Computed values

B2 WMo; DFT-LDA; formation energy: -0.01 eV/atom
YTaSe2Te2 (P-6m2, no. 187); PET-MAD-S 1.6 (machine-learned potential) (remark: doubtful: it includes the strain energy of another functional's geometry); formation energy: -0.90 eV/atom
W6PtPd (P4/mmm, no. 123); r2SCAN meta-GGA; formation energy: 0.14 eV/atom
In2Ga3AlP6 (Cm, no. 8); DFT (PBEsol); formation energy: -0.34 eV/atom
Na4ReN2S (P4/mmm, no. 123); DFT (PBEsol); formation energy: -0.41 eV/atom
WCrSb2Cl2 (P-6m2, no. 187); rev-vdW-DF2; formation energy: -0.16 eV/atom
wurtzite gallium antimonide (P63mc, no. 186), Cmc2₁ starting structure; DFT (PBEsol); formation energy: -0.12 eV/atom; vs expt.: GaSb (zincblende, F-43m): formation enthalpy = -43.9 kJ/mol, or -0.227 eV/atom (300 K)
Cr2WAlN4 (P3m1, no. 156); DFT (PBEsol) (remark: doubtful); formation energy: -0.69 eV/atom
CuAuSn8 (C222, no. 21); LAK (remark: doubtful: it includes the strain energy of another functional's geometry); formation energy: 0.27 eV/atom
InGaAl2N4 (Pm, no. 6); WC (remark: doubtful: it includes the strain energy of another functional's geometry); formation energy: -0.79 eV/atom
In3GaAsP3 (Pmm2, no. 25); AM05; formation energy: -0.24 eV/atom
RuCoNi2Si8 (P2/m, no. 10); r2SCAN meta-GGA; formation energy: -0.38 eV/atom